Computed values

- tetragonal InLiO2, biaxially strained by -2.4% in the (001) plane: DFT-PBEsol static relative permittivity 19.6
- rock-salt GaAs (Fm-3m, no. 225): PBEsol+D3 average DOS within approximately ±0.2 eV of the Fermi level 0.535 states/eV per atom, mean Fermi velocity ⟨vF⟩ 9.709 10⁵ m/s
- ReMo3S8 (Pmm2, no. 25), uniaxial [010] strain of +0.5%: GFN1-xTB (tight binding) (remark: doubtful: it relaxed to a cell whose proportions differ from the given one's by over 8%) computed bandgap energy 0.00 eV
- NaMgP (P4/nmm): DFT-PBEsol polycrystalline shear modulus in the Voigt-Reuss-Hill approximation 23.51 GPa, Hill-averaged Young's modulus 58.90 GPa, elastic stiffness coefficient c11 88.26 GPa, elastic stiffness coefficient c12 6.56 GPa, elastic stiffness coefficient c13 23.26 GPa